V3In (Pm-3n, #223)
functional: DFT (r2SCAN)
near-Fermi-level density of states (DOS, window half-width ≈ 0.2 eV): 1.818 states/eV per atom

Nb3Ge2Sn (P3m1)
functional: DFT (PBEsol)
near-Fermi-level density of states (DOS, window half-width ≈ 0.4 eV): 0.862 states/eV per atom
elastic stiffness coefficient c11: 110.4 GPa
elastic stiffness coefficient c12: 115.2 GPa
elastic stiffness coefficient c13: 70.56 GPa
elastic stiffness coefficient c33: 122.6 GPa
elastic stiffness coefficient c44: -5.61 GPa

ScCu4Al (F-43m)
functional: PET-MAD-S 1.6 (machine-learned potential)
lowest zone-center optical phonon frequency (negative if imaginary): 101.0 cm⁻¹

TaMoS3Te (P3m1, #156), (0001) plane strained biaxially by +2%
functional: r2SCAN+D3(BJ)
remark: without LO-TO splitting
highest phonon wavenumber at q = 0 (without LO–TO splitting): 431 cm⁻¹

InGaAlBAs3N (P1, #1)
functional: DFT (r2SCAN)
calculated electronic band gap: 0.71 eV

Al6N5As (P31m, #157)
functional: DFT (PBEsol)
volume per atom: 11.9 Å³ per atom

RuGa2 (Fddd, #70), P = 3 GPa
functional: DFT (PBEsol)
remark: without LO-TO splitting
highest phonon wavenumber at q = 0 (without LO–TO splitting): 301 cm⁻¹

TiSi2C3 (I-4m2, #119), +1.5% strain applied along the [001] axis
functional: r2SCAN0
calculated minimum vertical band gap: 2.589 eV

LuTaSe4 (P2/c, #13), -2% strain applied along the [010] axis
functional: DFT (PBEsol)
elastic strain energy: 2.165 meV/atom
uniaxial stress (tension positive): -1.470 GPa

2H-TaS2 (P63/mmc)
functional: r2SCAN+D3(BJ)-ATM
near-Fermi-level density of states (DOS, window half-width ≈ 0.2 eV): 0.763 states/eV per atom

nickel diselenide (P-3m1, #164)
functional: PBEsol+DMFT
long-time d-shell moment in the paramagnet (maximum over sites): 0.072 Bohr magnetons
largest equal-time local magnetic moment of any d shell: 1.005 Bohr magnetons
ratio of the quasiparticle effective mass to the band mass: 1.131

TiNbMoSi6 (P2, #3)
functional: hybrid DFT (HSE06)
near-Fermi-level density of states (DOS, window half-width ≈ 0.2 eV): 0.256 states/eV per atom